First-principles data

Calculations on Mg4SSe2Te (C2/m) with DFT (r2SCAN) yield a formation energy of -1.36 eV/atom. Calculations on rhombohedral Cd2Mg5O7 (R3m) with DFT (r2SCAN) yield a formation energy of -2.32 eV/atom. With SCAN+rVV10, we obtain for orthorhombic YCuC2 (Amm2) (remark: doubtful: it includes the strain energy of another functional's geometry) a formation energy of -0.15 eV/atom. With DFT (r2SCAN), we obtain for trigonal InAl5P3Sb3 (P3m1) a formation energy of -0.36 eV/atom. With DFT (PBEsol), we obtain for Sr2OIBr (Ima2) a formation energy of -2.42 eV/atom. Calculations on monoclinic InGe2 (C2/m) with DFT (r2SCAN) yield a formation energy of 0.36 eV/atom. With DFT-LDA, we obtain for monoclinic Zr2IClBr4 (Pm) (remark: doubtful: it includes the strain energy of another functional's geometry) a formation energy of -1.68 eV/atom. With DFT-LDA, we obtain for hexagonal Ag3Cu2In (P-6m2) a formation energy of 0.13 eV/atom. Calculations on trigonal ZrTiSnS6 (P3m1) with DFT-LDA (remark: doubtful: it includes the strain energy of another functional's geometry) yield a formation energy of -1.19 eV/atom. Calculations on tetragonal Cd2SnPbAs4 (I-42m) with DFT (PBEsol) yield a formation energy of 0.00 eV/atom. Calculations on cubic Pt7Sb (Fm-3m) with DFT-LDA yield a formation energy of -0.10 eV/atom. With hybrid DFT (HSE06), we obtain for YInTe2 (Amm2) a formation energy of -1.10 eV/atom. With DFT-LDA, we obtain for LiPd2H (Fd-3m) a formation energy of -0.13 eV/atom. With DFT (r2SCAN), we obtain for orthorhombic Pd3HgO6 (Cmmm) a formation energy of -0.55 eV/atom. With DFT (PBEsol), we obtain for BaSc2Te4 (Cccm) a formation energy of -1.20 eV/atom. Calculations on cubic Ba2TiPdO6 (Fm-3m) with DFT (PBEsol) yield a formation energy of -2.40 eV/atom. With DFT-LDA, we obtain for tetragonal ZrAgIn2 (P4/mmm) a formation energy of -0.33 eV/atom. Calculations on Lu2ZrN3 (P-3m1) with mBEEF yield a formation energy of -1.93 eV/atom. Calculations on orthorhombic MgZn3O4 (Pmm2) with TM (remark: doubtful: it includes the strain energy of another functional's geometry) yield a formation energy of -1.74 eV/atom. Calculations on monoclinic FeNiPt8 (P2/m) with DFT (PBEsol) yield a formation energy of -0.07 eV/atom. Calculations on trigonal BaSbBiO6 (P312) with r²SCAN+D3(BJ)-ATM yield a formation energy of -1.81 eV/atom. With hybrid DFT (HSE06), we obtain for V2Ni3 (I4/mmm) a formation energy of -0.06 eV/atom. Calculations on tetragonal TaNi2Ga (P4/mmm) with DFT (r2SCAN) yield a formation energy of -0.30 eV/atom. Calculations on tetragonal ScHf4Cu (P4/mmm) with PET-MAD-S 1.6 (machine-learned potential) yield a formation energy of -0.02 eV/atom. With PET-MAD-S 1.6 (machine-learned potential), we obtain for rhombohedral MgHg3Ir2Cu6 (R3m) a formation energy of 0.06 eV/atom. With DFT (PBEsol), we obtain for cubic Sr4S3Se (Pm-3m) a formation energy of -2.17 eV/atom. With PET-MAD-S 1.6+D3(BJ) (machine-learned potential), we obtain for triclinic SiGeTe2I2 (P-1) a formation energy of -0.32 eV/atom. With hybrid DFT (HSE06), we obtain for cubic YAl (Pm-3m) a formation energy of -0.50 eV/atom. With SCAN, we obtain for rhombohedral ScAuSe2 (R-3m) a formation energy of -1.17 eV/atom. With hybrid DFT (HSE06), we obtain for BeCdSSe (Pmm2) (remark: doubtful: it includes the strain energy of another functional's geometry) a formation energy of -0.80 eV/atom. Calculations on tetragonal Au2InBS4 (I-4) with GAM yield a formation energy of -0.09 eV/atom. Calculations on Zr2CSn MAX phase with DFT (r2SCAN) yield a formation energy of -0.91 eV/atom.